First-principles data

hafnium (P6_3/mmc, #194)
functional: r2SCAN meta-GGA
formation energy from the elements: 0.07 eV/atom

Cr1 Cs1 F6 Pb1 (Imma, #74)
functional: r2SCAN+U
formation energy from the elements: -2.93 eV/atom

Br9 K3 Mn2 Tl1 (P-3m1, #164)
functional: r2SCAN+U+rVV10
formation energy from the elements: -1.37 eV/atom

LiAuF5 (P-1)
functional: r2SCAN meta-GGA
formation energy from the elements: -1.73 eV/atom

B4 Fe2 Ti1 (Immm, #71)
functional: r2SCAN meta-GGA
formation energy from the elements: -0.57 eV/atom

Ti1 V1 W2 (Immm, #71)
functional: r2SCAN meta-GGA
formation energy from the elements: -0.03 eV/atom

Bi1 Cd2 K3 O6 (C2/m, #12)
functional: r2SCAN meta-GGA
formation energy from the elements: -1.43 eV/atom

Ca1 Co1 N1 P1 (P4/nmm, #129)
functional: r2SCAN meta-GGA
formation energy from the elements: -1.12 eV/atom

As2 Pd3 Sr1 (C2/m, #12)
functional: r2SCAN meta-GGA
formation energy from the elements: -0.78 eV/atom

Ca2 Ir1 Ni1 O6 (P2_1/c, #14)
functional: r2SCAN+U
formation energy from the elements: -2.03 eV/atom

Cr1 Ga1 Mn6 N2 (P4/mmm, #123)
functional: r2SCAN meta-GGA
formation energy from the elements: -0.39 eV/atom

Cu1 Rh2 Zr1 (Fm-3m, #225)
functional: r2SCAN meta-GGA
formation energy from the elements: -0.57 eV/atom